{"formula": "MgNb2N3", "sg": "P63/mcm", "xc": "r2SCAN meta-GGA", "E_f [eV per atom]": -1.38}
{"formula": "Mg₁₂Y", "sg": "I4/mmm", "xc": "r²SCAN, from the optical spectrum", "Drude plasma frequency [eV]": 4.55}
{"formula": "InP", "xc": "r2SCAN meta-GGA", "ρ [g/cm³]": 4.70, "E_compound − E_competing phases [meV per atom]": -281, "cohesive energy [eV per atom]": 3.27, "observed": "density 4.78 g/cm³ (zincblende), cohesive energy 157.4 kcal/mol, or 3.413 eV per atom (sphalerite, heat of atomization from formation and evaporation heats)"}
{"formula": "CuGeSe₇Y₃", "sg": "P6₃", "xc": "r2SCAN meta-GGA", "E_f [eV per atom]": -1.48}
{"formula": "hexagonal delafossite AgFeO₂", "case": "temperature: 300, mass of: Ag, mass: 300.0", "xc": "Boltzmann equation in r²SCAN+U, with Ag's mass set to 300", "remark": "without scattering by spins", "r2SCAN+U phonon thermal conductivity in the b direction at 300 K from the Boltzmann transport equation with one element's atomic mass changed [W/m·K]": 17.83, "κL along c at 300 K (r2SCAN+U BTE, modified mass for one element) [W/m·K]": 21.75}
{"formula": "BaGa2O4", "sg": "P63", "xc": "r2SCAN meta-GGA", "rigidity modulus [GPa]": 36, "tensile modulus [GPa]": 94}
{"formula": "BeCdTe₂", "sg": "I4̄2d", "xc": "r²SCAN+rVV10", "E_f [eV per atom]": -0.47}
{"formula": "Ag₂CoCuO₄", "sg": "P2/m", "xc": "r²SCAN+U", "atomic volume [Å3/atom]": 11.3}
{"formula": "Dy2VO5", "sg": "Pnma", "case": "gap: own, wavelength: 589, thickness: 50", "xc": "r²SCAN+U with independent particles and r²SCAN+U's gap, at long wavelengths", "long-wavelength refractive index (IPA)": 2.11, "static birefringence Δn (IPA)": 0.055}
{"formula": "GeHfO₅Sr", "sg": "C2/c", "case": "element: O, hole: whole", "xc": "r²SCAN, with a whole hole", "O K-edge E0 (first inflection, FCH) [eV]": 532.4, "position of the first O K-edge XANES peak (full core hole) [eV]": 533.1, "cross-section σ at the first oxygen K-edge NEXAFS peak with a full 1s hole [Mb]": 0.951, "position of the most intense feature in the oxygen K-edge spectrum calculated with a full 1s hole [eV]": 537.6}
{"formula": "Al₃Ba₃Si₂", "sg": "Cmcm", "case": "(1 3 0) facet", "xc": "r2SCAN meta-GGA", "vacuum work function [eV]": 2.76}
{"formula": "Fe2GeSi", "sg": "P4/mmm", "xc": "r2SCAN meta-GGA", "atomic volume [Å3/atom]": 10.9}
{"formula": "AgScSn", "sg": "Ima2", "xc": "r²SCAN, with independent particles", "extinction coefficient κ of the film at a wavelength of 365 nm": 2.60, "film RI at 365 nm": 2.46}
{"formula": "Bi₄RbSe₇", "sg": "C2/m", "xc": "HSE06 hybrid DFT", "calculated band-gap energy [eV]": 1.37}
{"formula": "CaMoNaO₆Y", "sg": "P2₁", "xc": "HSE06 hybrid DFT", "calculated band-gap energy [eV]": 4.10}
{"formula": "MgTeO4", "sg": "P2/c", "xc": "r²SCAN+rVV10", "atomic volume [Å3/atom]": 10.9}
{"formula": "Fe₂MnSi", "sg": "F4̄3m", "xc": "r2SCAN meta-GGA", "E_f [eV per atom]": -0.19}
{"formula": "Cl₄CuIn", "sg": "P4̄2c", "xc": "r²SCAN+rVV10", "ρ [g/cm³]": 3.53, "E_compound − E_competing phases [meV per atom]": 75, "cohesive energy [eV per atom]": 3.11}
{"formula": "In₂Sb₄SnZn", "sg": "I4̄2m", "xc": "r2SCAN meta-GGA", "thermal-conductivity-weighted median phonon mean free path at 300 K from r2SCAN BTE calculations [nm]": 211.7, "four-phonon contribution to the total scattering rate of heat-carrying phonons at 300 K (BTE, r2SCAN) [%]": 16.8}
{"formula": "antifluorite K2O", "sg": "Fm-3m", "case": "temperature: 300, mass of: O, mass: 45.2", "xc": "Boltzmann equation in r²SCAN, with O's mass set to 45.2", "orientation-averaged phonon thermal conductivity at 300 K from the Boltzmann transport equation using r²SCAN and a modified mass for one element [W/m·K]": 2.65, "largest principal value of the r2SCAN BTE lattice thermal conductivity tensor at 300 K with the mass of one element artificially altered [W/m·K]": 2.65, "lowest directional κL at 300 K (r2SCAN, phonon BTE, mass of one element altered) [W/m·K]": 2.65, "κL,max/κL,min at 300 K (r²SCAN, BTE, mass of one element modified)": 1.00, "isotopically pure average lattice thermal conductivity at 300 K (r2SCAN, BTE, one element's mass changed) [W/m·K]": 2.66, "mean relative phonon linewidth at 300 K (BTE, r2SCAN, one element's mass changed) [%]": 6.30}
{"formula": "Ag2InGaTe4", "sg": "I-4", "xc": "Boltzmann equation in r²SCAN", "ratio of coherence conductivity κc to total lattice thermal conductivity κL at 300 K (BTE with the r2SCAN functional) [%]": 4.60, "lattice thermal conductivity anisotropy ratio κ_max/κ_min at 300 K (BTE, r2SCAN)": 1.03, "lattice thermal conductivity along the least conductive direction at 300 K (BTE, r2SCAN) [W/m·K]": 1.64, "mean fractional phonon linewidth at T = 300 K from r²SCAN Boltzmann transport calculations [%]": 4.01, "average lattice thermal conductivity at 300 K (r2SCAN) [W/m·K]": 1.67}
{"formula": "SSe₂TeZn₄", "sg": "I4̄2m", "xc": "HSE06 hybrid DFT", "calculated Eg^dir [eV]": 2.47}
{"formula": "Ho4Ir7Ge6", "sg": "Im-3m", "xc": "phonons alone in r²SCAN, at 300 K", "electron MFP at 300 K from r²SCAN [nm]": 7.9}
{"formula": "GaHf₂N", "sg": "P6₃/mmc", "xc": "r2SCAN meta-GGA", "r.m.s. velocity on the Fermi surface [10⁵ m/s]": 6.17, "plasma frequency for light polarized along a [eV]": 4.65, "plasma frequency for light polarized along b [eV]": 4.65, "plasma frequency ωp along c [eV]": 3.77}